When the complex formed by substitutional C on the Al site and substitutional La on the Al site in α-aluminium oxide (R$\bar{3}$c) (charge -2, spin 1/2, about C1 symmetry, nucleus: O with 1 C at 1.41 Å, 2 Al at 1.87 to 1.91 Å and 1 La at 2.19 Å, 1.41 Å from the atom with the most spin) is calculated with r2SCAN on HSE06 geometries, the ¹⁷O nuclear quadrupole coupling e²Qq/h is -7.27 MHz and the N↑ − N↓ in the atom's Voronoi cell is 0.056 electrons. When N on O's site next to N on O's site in bixbyite In2O3 (Ia-3) (charge +2, spin 1, about C2 symmetry, nucleus: O with 4 In at 2.16 to 2.23 Å, 2.83 Å from the atom with the most spin, mean of 2 alike) is calculated with r2SCAN on HSE06 geometries, the ¹⁷O nuclear quadrupole coupling e²Qq/h is 1.04 MHz and the N↑ − N↓ in the atom's Voronoi cell is 0.028 electrons. When the complex formed by substitutional S on the O site and F in an interstitial position in alpha-quartz silicon dioxide (P3$_2$21) (charge 0, spin 1/2, about C1 symmetry, nucleus: O with 2 Si at 1.61 Å, 3.26 Å from the atom with the most spin) is calculated with r2SCAN on HSE06 geometries, the ¹⁷O nuclear quadrupole coupling e²Qq/h is -5.24 MHz and the N↑ − N↓ in the atom's Voronoi cell is 0.009 electrons. We ran r2SCAN on HSE06 geometries on the complex formed by substitutional Al on the Hf site and substitutional Al on the Hf site in monoclinic hafnium dioxide (charge -1, spin 1/2, about C1 symmetry, nucleus: O with 1 Al at 1.92 Å and 1 Hf at 2.18 Å, with the most spin) (remark: this charge is never the stable one) and found that its ¹⁷O nuclear quadrupole coupling e²Qq/h is -11.4 MHz and its N↑ − N↓ in the atom's Voronoi cell is 0.689 electrons. We ran r2SCAN on HSE06 geometries on the complex formed by a vacancy on the O sublattice and H in an interstitial position in zircon (ZrSiO$_4$) (charge -2, spin 1/2, about C1 symmetry, nucleus: O with 1 Si at 1.72 Å and 2 Zr at 2.11 to 2.23 Å, 3.81 Å from the atom with the most spin) (remark: the sign means little, as η is near 1) and found that its ¹⁷O nuclear quadrupole coupling e²Qq/h is -2.57 MHz. We ran r2SCAN on HSE06 geometries on the complex formed by substitutional Si on the Zr site and H in an interstitial position in monoclinic zirconium oxide (P2$_1$/c) (charge 0, spin 1/2, about C1 symmetry, nucleus: O with 1 H at 1.00 Å and 3 Zr at 2.17 to 2.26 Å, 2.92 Å from the atom with the most spin) (remark: this charge is never the stable one) and found that its ¹⁷O nuclear quadrupole coupling e²Qq/h is -5.63 MHz and its N↑ − N↓ in the atom's Voronoi cell is 0.082 electrons. We ran PBEsol on HSE06 geometries on N on O's site next to N on O's site in hexagonal La2O3 (P-3m1) (charge +2, spin 1, on the O site with 6 La at a mean 2.73 Å and the O site with 4 La at a mean 2.39 Å, about Cs symmetry, nucleus: O with 4 La at 2.36 to 2.42 Å, 3.15 Å from the atom with the most spin, mean of 2 alike) (remark: the sign means little, as η is near 1) and found that its ¹⁷O nuclear quadrupole coupling e²Qq/h is 0.47 MHz. We ran r2SCAN on HSE06 geometries on substitutional Co on the Ti site in rutile titania (P4$_2$/mnm) (charge +1, spin 1, about C1 symmetry, nucleus: O with 3 Ti at 1.93 to 1.98 Å, 2.81 Å from the atom with the most spin) (remark: this charge is never the stable one) and found that its ¹⁷O nuclear quadrupole coupling e²Qq/h is 1.51 MHz and its N↑ − N↓ in the atom's Voronoi cell is 0.022 electrons.